Computed values

crystal	symmetry	case	functional	remark	b(⁹¹Zr) (axial hf coupling, A∥ = a + 2b) [MHz]
monoclinic ZrO2	P21/c	La on Zr's site next to a vacancy of O, charge +2, spin 1/2, on the O site with 3 Zr at a mean 2.09 Å, about C1 symmetry, nucleus: Zr with 7 O at 2.04 to 2.25 Å, 2.21 Å from the atom with the most spin	PBEsol on HSE06 geometries	the isotropic part lacks core polarization	0.38
ordered Hf0.5Zr0.5O2	Pc, no. 7	H(i)–La(Zr) complex, polar orthorhombic phase, Hf and Zr in alternate (001) planes, charge -1, spin 1/2, about C1 symmetry, nucleus: Zr with 7 O at 2.12 to 2.38 Å and 1 H at 2.43 Å, with the most spin	HSE	hardly checked against measurements for such a metal; this charge is never the stable one; the orbital term is left out, and may be large; the isotropic part lacks core polarization	-12.3